{"compound": "zirconium(IV) oxide", "space_group": "P2_1/c", "system": "on the lattice of TiO2", "method": "PBEsol", "lowest zone-centre optic mode frequency (negative when imaginary) [1/cm]": 182.7, "average high-frequency dielectric constant": 5.579, "long-wavelength index of refraction (isotropic average)": 2.362, "experiment": "unstrained ZrO2 (phase not stated): electronic permittivity = 4.8 (from refractive index squared), refractive index = 2.1 (at 633 nm)"}
{"compound": "BiSbSe3", "system": "freestanding sheet", "method": "WC", "lowest zone-centre optic mode frequency (negative when imaginary) [1/cm]": 47.48}
{"compound": "Al4As3P", "space_group": "P3m1", "method": "SevenNet-l3i5+D3(BJ) (machine-learned potential)", "lowest zone-centre optic mode frequency (negative when imaginary) [1/cm]": 56.21}
{"compound": "C40 chromium disilicide", "space_group": "P6_222", "method": "r2SCAN", "lowest zone-centre optic mode frequency (negative when imaginary) [1/cm]": 210.5}
{"compound": "Lu4RuAuAg2", "space_group": "R-3m", "method": "PET-OMAD-S (machine-learned potential)", "lowest zone-centre optic mode frequency (negative when imaginary) [1/cm]": 52.44}
{"compound": "SnAl7", "space_group": "P4/mmm", "method": "PET-OMAD-S (machine-learned potential)", "lowest zone-centre optic mode frequency (negative when imaginary) [1/cm]": 77.56}
{"compound": "alpha-titanium", "system": "+1% uniaxial strain along [1-100]", "method": "PET-OMAD-S (machine-learned potential)", "lowest zone-centre optic mode frequency (negative when imaginary) [1/cm]": 108.0}
{"compound": "Pd2InSn", "space_group": "P4/mmm", "method": "PET-OMat-S (machine-learned potential)", "lowest zone-centre optic mode frequency (negative when imaginary) [1/cm]": 34.94}
{"compound": "BaCaTi2O6", "space_group": "Amm2", "system": "+1% biaxial strain in the (001) plane", "method": "PBE", "lowest zone-centre optic mode frequency (negative when imaginary) [1/cm]": -72.09, "average high-frequency dielectric constant": 5.705, "long-wavelength index of refraction (isotropic average)": 2.389}
{"compound": "LaLi2In", "space_group": "Fm-3m", "method": "PET-OMat-S (machine-learned potential)", "lowest zone-centre optic mode frequency (negative when imaginary) [1/cm]": 92.96}
{"compound": "tetragonal BaTiO3", "space_group": "P4mm", "system": "-1% biaxial strain in the (001) plane", "method": "PBE", "remark": "doubtful", "lowest zone-centre optic mode frequency (negative when imaginary) [1/cm]": 46.67}
{"compound": "Mg5Zn2O7", "space_group": "C2/m", "method": "rigid-ion Morse (force field)", "lowest zone-centre optic mode frequency (negative when imaginary) [1/cm]": 137.0}
{"compound": "SnGeO2", "space_group": "P4/nmm", "method": "rev-vdW-DF2", "lowest zone-centre optic mode frequency (negative when imaginary) [1/cm]": 31.50}
{"compound": "KPtIn", "space_group": "F-43m", "method": "SevenNet-0 (machine-learned potential)", "lowest zone-centre optic mode frequency (negative when imaginary) [1/cm]": 78.84}
{"compound": "Ge2Bi2SeTe4", "space_group": "Cm", "method": "MACE-MPA-0 (machine-learned potential)", "lowest zone-centre optic mode frequency (negative when imaginary) [1/cm]": -107.1}
{"compound": "potassium metatantalate", "space_group": "Cmcm", "method": "PBE", "lowest zone-centre optic mode frequency (negative when imaginary) [1/cm]": -71.27, "average high-frequency dielectric constant": 2.728, "long-wavelength index of refraction (isotropic average)": 1.652, "experiment": "KTaO3 (Pm-3m): electronic permittivity = 4.592; KTaO3 (phase not stated): refractive index = 2.24 (2 to 77 K)"}
{"compound": "YLuCl6", "space_group": "C2", "system": "+1% uniaxial strain along [100], other dimensions held", "method": "PBE+D3(BJ)", "lowest zone-centre optic mode frequency (negative when imaginary) [1/cm]": 49.25}
{"compound": "EuGe2-type calcium disilicide", "method": "WC", "lowest zone-centre optic mode frequency (negative when imaginary) [1/cm]": 184.9}
{"compound": "MgCoO2", "space_group": "Pmn2_1", "method": "PET-OMat-S (machine-learned potential)", "lowest zone-centre optic mode frequency (negative when imaginary) [1/cm]": 108.1}
{"compound": "ScLuAl2O6", "space_group": "P-3m1", "method": "SevenNet-l3i5 (machine-learned potential)", "lowest zone-centre optic mode frequency (negative when imaginary) [1/cm]": 102.1}
{"compound": "tantalum(IV) carbide", "space_group": "P-6m2", "system": "on the lattice of MoC", "method": "PET-MAD-S 1.6 (machine-learned potential)", "lowest zone-centre optic mode frequency (negative when imaginary) [1/cm]": 504.3}
{"compound": "RuPtRh2Al8", "space_group": "C2/m", "method": "PET-OMat-S (machine-learned potential)", "lowest zone-centre optic mode frequency (negative when imaginary) [1/cm]": 54.66}
{"compound": "beta-tritin tetranitride", "space_group": "P6_3/m", "method": "PET-MAD-S 1.6 (machine-learned potential)", "lowest zone-centre optic mode frequency (negative when imaginary) [1/cm]": 41.95}
{"compound": "ScInAlN3", "space_group": "C2/m", "method": "SevenNet-l3i5 (machine-learned potential)", "lowest zone-centre optic mode frequency (negative when imaginary) [1/cm]": -183.4}
{"compound": "Hf2SSeTe2", "space_group": "C2/m", "method": "SevenNet-0 (machine-learned potential)", "lowest zone-centre optic mode frequency (negative when imaginary) [1/cm]": 39.42}
{"compound": "Si3Ge2Sn", "space_group": "Imm2", "method": "PBEsol", "lowest zone-centre optic mode frequency (negative when imaginary) [1/cm]": 65.26}
{"compound": "alpha-elemental boron", "space_group": "R-3m", "system": "+3.6% shear strain between [1-100] and [0001]", "method": "PBEsol", "lowest zone-centre optic mode frequency (negative when imaginary) [1/cm]": 487.6, "average high-frequency dielectric constant": 9.601, "long-wavelength index of refraction (isotropic average)": 3.099, "experiment": "unstrained B (beta-rhombohedral, R-3m): electronic permittivity = 8.4 (polycrystal, short-wavelength side of the 21 um absorption band); unstrained B (phase not stated): refractive index = 3.4"}
{"compound": "W3Mn3B4", "space_group": "Amm2", "method": "MACE-MPA-0 (machine-learned potential)", "lowest zone-centre optic mode frequency (negative when imaginary) [1/cm]": 110.7}
{"compound": "CdBe3SSe3", "space_group": "R3m", "method": "PET-OMAD-S+D3(BJ) (machine-learned potential)", "lowest zone-centre optic mode frequency (negative when imaginary) [1/cm]": 78.19}
{"compound": "Ga4P3As", "space_group": "P-4m2", "system": "-2.4% biaxial strain in the (001) plane", "method": "SevenNet-l3i5 (machine-learned potential)", "lowest zone-centre optic mode frequency (negative when imaginary) [1/cm]": 73.74}
{"compound": "GeBi2Te4", "system": "freestanding sheet, +4% biaxial strain in its plane", "method": "PBEsol", "lowest zone-centre optic mode frequency (negative when imaginary) [1/cm]": 29.18}
{"compound": "Mg3Pb5S7Se", "space_group": "R3m", "method": "PET-MAD-S 1.6 (machine-learned potential)", "lowest zone-centre optic mode frequency (negative when imaginary) [1/cm]": 26.13}